Calculated properties

YScN2, (100) film, about 8 Å thick ({110} on the underlying cubic axes), with Ga for the outermost Y by GGA-PBEsol (remark: doubtful: the gap is so narrow that the bands may be crossed or inverted) → calculated lowest direct bandgap 0.098 eV
ScVSi2 (Pmn21) by PET-OMAD-S (machine-learned potential) → min. optical phonon freq. at Γ (imag. as negative) 163.8 cm-1
tetragonal Al3 Ru2 (I4/mmm), Ge incorporated on the Al sublattice (next to 9 Al and 5 Ru), site fraction 1/15 by GGA-PBEsol → substitution energy 0.33 eV
Li2MnF6 (P42/mnm) by PBE+U → highest spin moment of any atom 2.925 μ_B